Calculated properties

U2Pt2In (100) surface [#127], 7.7 Å thick film by PBEsol (remark: not the ground state) -> work function 3.49 eV
HfZr2SiC4 (11-20) surface [#156], 6.9 Å thick film by PBEsol -> theoretical smallest direct gap 0.545 eV
Ru11Rh3 [#156] by PBEsol -> density of states within about 0.4 eV of the Fermi level 0.928 states/eV per atom, shear modulus (Hill average) 179.7 GPa, Young's modulus (Hill average) 457.2 GPa, elastic constant C11 586.6 GPa, elastic constant C12 205.9 GPa, elastic constant C13 194.5 GPa
PbS [#11], aluminum incorporated on the lead sublattice (Al_Pb) (6-fold site), substituted fraction x = 1/16 by PBEsol -> substitution energy -0.52 eV